First-principles data

crystal & space group & method & result & measured \\
\hline
ordered Ta$_{0.75}$Nb$_{0.25}$C & Pm$\bar{3}$m & r²SCAN & mass density 12.74 g/cm³; cohesive energy of the solid 8.27 eV/atom; density of states at the Fermi level 0.32 per eV per atom & - \\
ScNiGe & Pnma & GGA-PBE & mass density 6.21 g/cm³; cohesive energy of the solid 5.02 eV/atom; density of states at the Fermi level 0.48 per eV per atom & - \\
UOsSi & P6$_3$/mmc & r²SCAN & mass density 13.79 g/cm³; formation energy with respect to competing phases 84 meV per atom; cohesive energy of the solid 6.58 eV/atom; density of states at the Fermi level 0.88 per eV per atom & - \\
VCl$_4$ (vanadium(IV) chloride) & P2/c & r2SCAN+U+rVV10 & mass density 2.71 g/cm³; formation energy with respect to competing phases -15 meV per atom & - \\
Ag$_2$CaTiO$_4$ & Pnnm & GGA-PBE & mass density 5.32 g/cm³; formation energy with respect to competing phases 53 meV per atom; cohesive energy of the solid 5.04 eV/atom & - \\
BiMgO$_2$Br & P4mm & optB86b-vdW & mass density 5.96 g/cm³; formation energy with respect to competing phases 76 meV per atom & - \\
LiVMoO$_6$ & Cm & r2SCAN+U & mass density 3.97 g/cm³; formation energy with respect to competing phases 11 meV per atom & - \\
NaLiCu$_2$F$_6$ & Pc & r²SCAN & mass density 3.99 g/cm³; cohesive energy of the solid 3.88 eV/atom & - \\
Ba2YNbO6 & Fm-3m & GGA-PBE & mass density 5.96 g/cm³; formation energy with respect to competing phases -35 meV per atom; cohesive energy of the solid 6.47 eV/atom & density 6.11 g/cm³ \\
Tl$_2$Ag$_2$SnS$_4$ & Ibam & r²SCAN & mass density 6.32 g/cm³; formation energy with respect to competing phases -3 meV per atom; cohesive energy of the solid 3.16 eV/atom & - \\
Rb$_4$Cu$_5$O$_{10}$ & C2/m & r²SCAN & mass density 4.30 g/cm³; formation energy with respect to competing phases 30 meV per atom; cohesive energy of the solid 3.69 eV/atom; density of states at the Fermi level 0.44 per eV per atom & - \\
SrFe$_2$O$_4$ & P2$_1$/m & r²SCAN & mass density 4.80 g/cm³; formation energy with respect to competing phases 90 meV per atom; cohesive energy of the solid 5.27 eV/atom & - \\
Eu(OH)Cl & R3m & r2SCAN+rVV10 & mass density 4.80 g/cm³; formation energy with respect to competing phases 10 meV per atom; cohesive energy of the solid 4.55 eV/atom & - \\
ScCoC$_2$ & P4/nmm & r²SCAN & mass density 5.31 g/cm³; formation energy with respect to competing phases 9 meV per atom; cohesive energy of the solid 6.34 eV/atom; density of states at the Fermi level 0.11 per eV per atom & - \\
Mn$_2$Fe$_2$Zn & P4/nmm & r²SCAN & mass density 7.32 g/cm³; cohesive energy of the solid 3.46 eV/atom; density of states at the Fermi level 0.62 per eV per atom & - \\
LaSiBO$_5$ stillwellite & P3$_1$ & r²SCAN & mass density 4.64 g/cm³; formation energy with respect to competing phases -26 meV per atom; cohesive energy of the solid 6.87 eV/atom & - \\
Ta$_5$Ni$_2$C$_3$ & I4/mmm & r²SCAN & mass density 14.10 g/cm³; formation energy with respect to competing phases 115 meV per atom; cohesive energy of the solid 7.69 eV/atom; density of states at the Fermi level 0.45 per eV per atom & - \\
LaTh$_4$Sb$_{12}$ & Im$\bar{3}$ & r²SCAN & mass density 6.65 g/cm³; formation energy with respect to competing phases 513 meV per atom; cohesive energy of the solid 3.75 eV/atom; density of states at the Fermi level 0.46 per eV per atom & - \\
SrFeO$_3$ (strontium ferrate(IV)) & R$\bar{3}$m & r2SCAN+U & mass density 5.18 g/cm³; formation energy with respect to competing phases 64 meV per atom & SrFeO3 (perovskite, Pm-3m): density 5.488 g/cm³ (from unit-cell volume) \\
Na$_5$MgSiAs & P$\bar{6}$m2 & GGA-PBE & mass density 2.05 g/cm³; formation energy with respect to competing phases 26 meV per atom; cohesive energy of the solid 2.02 eV/atom; density of states at the Fermi level 0.00 per eV per atom & - \\
Ta$_3$B$_4$C & R$\bar{3}$m & GGA-PBE & mass density 12.80 g/cm³; formation energy with respect to competing phases 21 meV per atom; cohesive energy of the solid 7.82 eV/atom; density of states at the Fermi level 0.19 per eV per atom & - \\
BaLu$_2$NiO$_5$ & Immm & GGA-PBE & mass density 8.61 g/cm³; formation energy with respect to competing phases 107 meV per atom; cohesive energy of the solid 6.05 eV/atom & - \\
Bi2CdFeO6 & R3 & r²SCAN & mass density 8.29 g/cm³; formation energy with respect to competing phases 67 meV per atom; cohesive energy of the solid 4.00 eV/atom & - \\
Na$_6$VH$_8$ & Fm$\bar{3}$m & r²SCAN & mass density 1.62 g/cm³; formation energy with respect to competing phases -4 meV per atom; cohesive energy of the solid 2.28 eV/atom & - \\